calcium vanadium oxide Ca2VO4 [No. 14] by r2SCAN+U -> B/G 2.59, longitudinal sound velocity 6.48 km/s, transverse wave speed cT 3.27 km/s, Debye-averaged speed of sound 3.67 km/s, Debye temperature (ΘD) 462 K, minimum lattice contribution to the thermal conductivity 1.3 W/m·K
calcium yttrium zirconium arsenide Ca3YZr2As6 [No. 12] by r²SCAN (remark: metallic, and in good metals electrons carry most of the heat) -> B/G 1.69, longitudinal sound velocity 5.12 km/s, transverse wave speed cT 2.95 km/s, Debye-averaged speed of sound 3.27 km/s, Debye temperature (ΘD) 338 K, minimum lattice contribution to the thermal conductivity 0.74 W/m·K
NaTiSe2 [R-3m] by r²SCAN -> B/G 1.53, longitudinal sound velocity 4.65 km/s, transverse wave speed cT 2.75 km/s, Debye-averaged speed of sound 3.04 km/s, Debye temperature (ΘD) 327 K, minimum lattice contribution to the thermal conductivity 0.74 W/m·K
nissonite (Cu2Mg2(PO4)2(OH)2·5H2O) by r2SCAN+rVV10 -> B/G 2.29, longitudinal sound velocity 6.39 km/s, transverse wave speed cT 3.36 km/s, Debye-averaged speed of sound 3.75 km/s, Debye temperature (ΘD) 544 K, minimum lattice contribution to the thermal conductivity 1.7 W/m·K